When Co3IrAl2Ga2 [Pmmm] is calculated with HSE (remark: doubtful: the cells may be in different spin or electronic states, so their differences needn't come from the stated change), the mean density of states in a window of roughly ±0.4 eV centred on EF is 0.276 states/eV per atom.

We ran GGA-PBEsol on a neutral missing indium atom in BaAg₂InSe₄ [No. 121] (cell size N_atoms = 32) and found that its mean density of states in a window of roughly ±0.4 eV centred on EF is 0.454 states/eV per atom.

When Zr₃VIn₂C₂ [No. 156] is calculated with AM05, the mean density of states in a window of roughly ±0.4 eV centred on EF is 0.451 states/eV per atom.

We ran GGA-PBEsol on neutral antisite zirconium on the gold sublattice in ZrAuIn [No. 194] (cell size N_atoms = 36) and found that its mean density of states in a window of roughly ±0.4 eV centred on EF is 0.539 states/eV per atom.

We ran rev-vdW-DF2 on SrCoGa5 [P4/mmm] and found that its mean density of states in a window of roughly ±0.4 eV centred on EF is 0.435 states/eV per atom.

We ran r2SCAN+D3(BJ) on Pt2S3Te [P1] and found that its mean density of states in a window of roughly ±0.4 eV centred on EF is 0.177 states/eV per atom.

When a neutral missing molybdenum atom in molybdenum diarsenide [No. 36] (cell size N_atoms = 36) is calculated with HSE, the mean density of states in a window of roughly ±0.4 eV centred on EF is 0.178 states/eV per atom.

When BaNb₅O₈ [No. 83] is calculated with r2SCAN+D3(BJ)-ATM, the mean density of states in a window of roughly ±0.4 eV centred on EF is 0.166 states/eV per atom.

When nitrogen-site phosphorus in Co₃GaN [No. 166] (substituted fraction x = 1/7) is calculated with r²SCAN, the mean density of states in a window of roughly ±0.4 eV centred on EF is 0.536 states/eV per atom, the spin polarization near the Fermi level is -36.70 %, the net spin magnetisation per cell is 20.27 μB and the largest local magnetic moment (spin contribution) is 1.249 μB.

When La₂ScPd₄Si₃ [No. 115] is calculated with HSE, the mean density of states in a window of roughly ±0.4 eV centred on EF is 0.487 states/eV per atom.

We ran HSEsol on neutral antisite gallium on the ruthenium sublattice (6-fold site) in Y₃Ru₃Ga₈ [No. 12] (cell size N_atoms = 28) and found that its mean density of states in a window of roughly ±0.4 eV centred on EF is 0.386 states/eV per atom.

When zirconium-site scandium in ZrAgZnSn [No. 47] (substituted fraction x = 1/8) is calculated with r²SCAN, the mean density of states in a window of roughly ±0.4 eV centred on EF is 0.340 states/eV per atom.

We ran r2SCAN+SOC on a neutral H interstitial in Y8As3PS3 [R-3m] (30-atom cell) and found that its mean density of states in a window of roughly ±0.4 eV centred on EF is 0.341 states/eV per atom.

We ran HSE on the neutral nickel self-interstitial in TiMoNi₄Si₉ [No. 8] (cell size N_atoms = 45) and found that its mean density of states in a window of roughly ±0.4 eV centred on EF is 0.275 states/eV per atom.

We ran mBEEF on Au substituting for Pd in Zr2PdAl3 [P63/mmc] (1 in 6) and found that its mean density of states in a window of roughly ±0.4 eV centred on EF is 0.812 states/eV per atom.

When a neutral N vacancy (next to 4 In) in In4Al2N5As [Cm] (36-atom cell) is calculated with r²SCAN, the mean density of states in a window of roughly ±0.4 eV centred on EF is 0.151 states/eV per atom.

When palladium-site copper (12-fold site) in Pd₅ZnSe [No. 123] (substituted fraction x = 1/20) is calculated with GGA-PBEsol, the mean density of states in a window of roughly ±0.4 eV centred on EF is 0.326 states/eV per atom.

When MoCoGe [No. 62] is calculated with GGA-PBEsol, the mean density of states in a window of roughly ±0.4 eV centred on EF is 0.920 states/eV per atom, the Hill shear modulus is 89.01 GPa, the isotropic Young's modulus in the Voigt–Reuss–Hill (VRH) scheme is 238.0 GPa, the Voigt-Reuss-Hill Poisson ratio ν_VRH is 0.337, the longitudinal sound velocity vl (polycrystalline) is 6.121 km s⁻¹ and the aggregate shear-wave velocity VS is 3.034 km s⁻¹.

When HfRe2 [P63/mmc] is calculated with vdW-DF-C09, the mean density of states in a window of roughly ±0.4 eV centred on EF is 0.865 states/eV per atom.

We ran GGA-PBEsol on TiTaNb₂Co₈ [No. 115] and found that its mean density of states in a window of roughly ±0.4 eV centred on EF is 1.450 states/eV per atom, its spin polarization near the Fermi level is -7.16 % and its largest local magnetic moment (spin contribution) is 0.284 μB.

When gold-site cadmium in B11 TiAu [No. 129] (substituted fraction x = 1/16) is calculated with r²SCAN, the mean density of states in a window of roughly ±0.4 eV centred on EF is 0.527 states/eV per atom.

When V₄MnMo₃ [No. 229] is calculated with GGA-PBEsol, the mean density of states in a window of roughly ±0.4 eV centred on EF is 0.692 states/eV per atom and the excess enthalpy over a mechanical mixture of Pm-3m VMo and Pm-3m VMn is 37.00 meV/atom.

We ran HSE on V₃Pd₄ [No. 65] and found that its mean density of states in a window of roughly ±0.4 eV centred on EF is 0.694 states/eV per atom.

When dihafnium silicide [No. 140] is calculated with DFT-LDA, the mean density of states in a window of roughly ±0.4 eV centred on EF is 0.473 states/eV per atom.

When nitrogen-site sulfur (site 2 of 2) in TaNbN [No. 8] (with 11.1% sulfur) is calculated with optB88-vdW, the mean density of states in a window of roughly ±0.4 eV centred on EF is 0.501 states/eV per atom.

When HfTa₂Ge₂ [No. 127] is calculated with HSE, the mean density of states in a window of roughly ±0.4 eV centred on EF is 0.235 states/eV per atom.

When Ru₂B₃ [No. 194] is calculated with r2SCAN+rVV10, the mean density of states in a window of roughly ±0.4 eV centred on EF is 0.192 states/eV per atom.

When aluminum-site mercury (site 8 of 15) in Co₄Al₁₃ [No. 58] (substituted fraction x = 1/78) is calculated with SOGGA11, the mean density of states in a window of roughly ±0.4 eV centred on EF is 0.308 states/eV per atom.

We ran DFT-LDA on a neutral missing tungsten atom (next to 1 S and 5 Se) in TaW₃S₃Se₅ [No. 6] (cell size N_atoms = 24) and found that its mean density of states in a window of roughly ±0.4 eV centred on EF is 0.425 states/eV per atom.

We ran r²SCAN on Hg substituting for Al in Ti2AgAl3 [R-3m] (1 in 12) and found that its mean density of states in a window of roughly ±0.4 eV centred on EF is 0.512 states/eV per atom, its spin polarization near the Fermi level is -28.71 %, its net spin magnetisation per cell is 8.192 μB and its largest local magnetic moment (spin contribution) is 1.006 μB.

When arsenic-site lead (4-fold site) in Ca₂TiRh₄As₃ [No. 115] (substituted fraction x = 1/9) is calculated with r²SCAN, the mean density of states in a window of roughly ±0.4 eV centred on EF is 0.612 states/eV per atom.

We ran DFT-LDA on sulfur-site phosphorus (site 1 of 4) in Hf₃Zr₂S₈Te₂ [No. 164] (substituted fraction x = 1/32) and found that its mean density of states in a window of roughly ±0.4 eV centred on EF is 0.195 states/eV per atom.